Simulation summary

| Crystal | Symmetry | Theory | Remark | Energy of mixing from Sn2O3 and Sn2S3 in the C2/m structure [meV/atom] |
|---|---|---|---|---|
| Sn₂SO₂ | Cm, No. 8 | rev-vdW-DF2 | doubtful: it includes the strain energy of another functional's geometry | 43.19 |